DFT results

formula & case & method & remark & result \\
\hline
magnesium–potassium neutral-atom pair in isolation & lowest state found, E(AB) − E(A) − E(B) & scalar-relativistic CCSD(T) & not checked against measurements & interaction energy at a separation of 2.6 Å 1.073 eV; interaction energy at a separation of 2.8 Å 0.625 eV; interaction energy at a separation of 3 Å 0.330 eV; interaction energy at a separation of 3.25 Å 0.113 eV; interaction energy at a separation of 3.5 Å 0.004 eV \\
antimony–thallium neutral-atom pair in isolation & lowest state found, E(AB) − E(A) − E(B) & scalar-relativistic LDA & not checked against measurements & interaction energy at a separation of 0.4 Å 8870.1 eV; interaction energy at a separation of 0.45 Å 6214.4 eV; interaction energy at a separation of 0.5 Å 4510.0 eV; interaction energy at a separation of 0.6 Å 2538.5 eV; interaction energy at a separation of 0.7 Å 1472.0 eV; interaction energy at a separation of 0.8 Å 884.9 eV \\
an isolated pair of neutral Xe and W atoms & lowest electronic state found, relative to the separate atoms & scalar-relativistic CCSD(T) & not checked against measurements; lacks spin-orbit coupling, which matters here; less sure, as one determinant describes the pair poorly & interaction energy at a separation of 2.2 Å 2.890 eV \\
nitrogen–rhodium neutral-atom pair in isolation & lowest state found, E(AB) − E(A) − E(B) & scalar-relativistic PBE0 & not checked against measurements & interaction energy at a separation of 1 Å 28.92 eV; interaction energy at a separation of 1.1 Å 14.01 eV; interaction energy at a separation of 1.2 Å 5.517 eV; interaction energy at a separation of 1.3 Å 0.805 eV; interaction energy at a separation of 1.4 Å -1.706 eV; interaction energy at a separation of 1.5 Å -2.963 eV \\